Calculated properties

1. TiNb2TaO8 (Pm): r2SCAN minimum distance from Ta to its nearest neighbors 1.993 angstrom, d_max from Ta to its first coordination shell 2.023 angstrom
2. LaYTa2O8 (P2): PBE minimum distance from Ta to its nearest neighbors 1.884 angstrom, d_max from Ta to its first coordination shell 2.235 angstrom
3. ordered Ta0.5Nb0.5As0.5P0.5 (Cm): PBEsol minimum distance from Ta to its nearest neighbors 2.502 angstrom, d_max from Ta to its first coordination shell 2.619 angstrom
4. ordered Ta1.5Nb1.5CN2 (Pm): PBE minimum distance from Ta to its nearest neighbors 2.042 angstrom, d_max from Ta to its first coordination shell 2.196 angstrom